{"formula": "gas-phase ion-pair formation e⁻ + SnF4(NCMe) → SnF3(NCMe)⁺ + F⁻ + e⁻", "case": "NCMe: acetonitrile", "xc": "ωB97M-V//ωB97X-D3(BJ)", "remark": "not checked against measurements", "thermochemical threshold energy at 0 K [eV]": 8.79}
{"formula": "dissociative electron attachment to gas-phase GeH₂(GeH₃) producing GeH₂⁻ and GeH₃", "xc": "ωB97M-V//ωB97X-D3(BJ)", "remark": "not checked against measurements", "thermochemical threshold energy at 0 K [eV]": 0.79}
{"formula": "gas-phase dissociative ionization e⁻ + TiCl(NMe2) → Ti(NMe2) + Cl⁺ + 2 e⁻", "xc": "CCSD(T)//ωB97X-D3(BJ)", "remark": "not checked against measurements; a ground state's spin is unsure", "thermochemical threshold energy at 0 K [eV]": 18.14}
{"formula": "gas-phase ion-pair formation e⁻ + SnCl(NMe2)2 → SnCl(NMe2)⁺ + NMe2⁻ + e⁻", "xc": "B2GP-PLYP-D3(BJ)//ωB97X-D3(BJ)", "remark": "not checked against measurements; a structure keeps a stray imaginary mode", "thermochemical threshold energy at 0 K [eV]": 8.10}